{"compound": "TeP2O6F2", "space_group": "P-3", "system": "ε_biax = +1% in the (0001) plane", "method": "optPBE-vdW", "calculated direct band gap [eV]": 3.657}
{"compound": "Li2RaSiSe4", "space_group": "I-42m", "method": "HSE06", "calculated direct band gap [eV]": 2.998, "hole effective mass (harmonic mean over directions) [m0]": 0.782}
{"compound": "PbMgSe2", "space_group": "Pmmn", "method": "LDA", "calculated direct band gap [eV]": 1.116}
{"compound": "NaF5", "space_group": "I41/amd", "system": "at 20 GPa", "method": "GW (G0W0@r2SCAN)", "calculated direct band gap [eV]": 2.029, "optical transition energy (median) [eV]": 2.351}
{"compound": "CsSrSb", "space_group": "P6_3/mmc", "method": "LDA", "calculated direct band gap [eV]": 0.832}
{"compound": "C4H5BrN2O", "space_group": "P-1", "system": "-2% biaxial strain in the (001) plane", "method": "HSE06+D3", "calculated direct band gap [eV]": 5.198}
{"compound": "CsPbBr3", "space_group": "P4/mbm", "system": "under uniaxial strain of -3% in the [001] direction", "method": "WC", "calculated direct band gap [eV]": 1.752}
{"compound": "CsAgS3", "space_group": "C2/c", "system": "ε_biax = +2% in the (001) plane", "method": "HSE06", "calculated direct band gap [eV]": 2.796, "hole effective mass (harmonic mean over directions) [m0]": 4.774, "E(ε) − E(0) [meV per atom]": 0.703, "direction-averaged in-plane stress σip (positive for tension) [GPa]": 0.235}
{"compound": "CdTlN3O6", "space_group": "R3", "method": "HSE06", "calculated direct band gap [eV]": 3.969}
{"compound": "Mg2TiO4", "space_group": "Imma", "system": "at 8 GPa", "method": "r2SCAN", "calculated direct band gap [eV]": 3.831}
{"compound": "CdSnSTe", "space_group": "P2_1/m", "system": "using the PbSnSTe cell parameters", "method": "HSE06", "calculated direct band gap [eV]": 0.660}
{"compound": "C6H16Cu2N2O12", "space_group": "P-1", "system": "at 0.5 GPa", "method": "DD-RSH-CAM", "calculated direct band gap [eV]": 1.461}
{"compound": "Cs4Au2AsP", "space_group": "Amm2", "system": "-1.6% uniaxial strain along [100]", "method": "LDA", "calculated direct band gap [eV]": 0.787}
{"compound": "Zn2HgS2Te", "space_group": "I-4m2", "method": "HSE06", "calculated direct band gap [eV]": 1.339, "hole effective mass (harmonic mean over directions) [m0]": 0.258}
{"compound": "Ca2SnI6", "space_group": "R-3m", "method": "HLE17", "calculated direct band gap [eV]": 2.937}
{"compound": "LiLuF4", "space_group": "I4_1/a", "measured": "band gap 10.4 eV (scheelite, single crystal)", "method": "HSE06", "calculated direct band gap [eV]": 10.09, "optical transition energy (median) [eV]": 15.57}
{"compound": "wurtzite-derived Zn2PN3", "system": "under uniaxial strain of +1.2% in the [100] direction", "method": "r2SCAN", "calculated direct band gap [eV]": 3.920}
{"compound": "C10H4Br2N4S4", "space_group": "P2_1/c", "system": "pressure: 4 GPa", "method": "r2SCAN+D4", "calculated direct band gap [eV]": 1.338}
{"compound": "Hf2NbVO8F2", "space_group": "Cm", "method": "HSE06", "calculated direct band gap [eV]": 4.666}
{"compound": "K2NaYCl6", "space_group": "R-3", "system": "ε_biax = -3% in the (0001) plane", "method": "TASK", "calculated direct band gap [eV]": 7.013}
{"compound": "Sr2Cu2O5", "space_group": "Pbam", "system": "under uniaxial strain of -1.2% in the [100] direction", "method": "HSE06", "remark": "doubtful", "calculated direct band gap [eV]": 0.729}
{"compound": "Cs2TiBr4I2", "space_group": "Immm", "method": "SCAN", "calculated direct band gap [eV]": 1.398}
{"compound": "LiNbO3-type MgTiO3", "space_group": "R3c", "measured": "MgTiO3 (R-3): band gap 3.7 eV (298 K)", "method": "DD-RSH-CAM", "calculated direct band gap [eV]": 6.866}
{"compound": "ordered Cd0.75Zn0.25S0.25Te0.75", "space_group": "R3m", "method": "HSE06", "calculated direct band gap [eV]": 1.145, "hole effective mass (harmonic mean over directions) [m0]": 0.252, "optical transition energy (median) [eV]": 5.293}